First-principles data

compound; symmetry; case; functional; remark; result
trigonal ZnMgGe₂Te₅ (011̄3) surface; P3m1; -; r2SCAN+rVV10; -; surface energy σ 0.18 J m⁻²
tetragonal AlNdSrGeO₆ (211) surface; P4/n; -; DFT (r2SCAN); -; surface energy σ 1.42 J m⁻²
cubic MoCaSrBaO₆; F4̄3m; -; DFT (r2SCAN); -; net magnetic moment μ 0.00 μB/atom
NaGaOS; Cmc21; -; r2SCAN+rVV10; -; volume per atom 16.8 A^3/atom
tetragonal Cd₂GeS₄; I4̄; -; hybrid DFT (HSE06); -; "computed minimum direct energy gap 2.80 eV; computed E_g (with SOC) 2.78 eV"
orthorhombic Y₄PoTe₅; F222; start: r²SCAN; G0W0@r2SCAN; -; "smallest direct energy gap from single-shot GW with r²SCAN orbitals and eigenvalues 1.52 eV; minimum direct gap minus fundamental gap from G0W0 on top of r2SCAN 0.00 eV"
AlV2O5; Cmcm; -; r2SCAN+rVV10; -; net magnetic moment μ 0.00 μB/atom
cubic Ni₄MgDy; F4̄3m; -; DFT (r2SCAN); "4f moments left out; the magnetic order is undecided"; net magnetic moment μ 0.04 μB/atom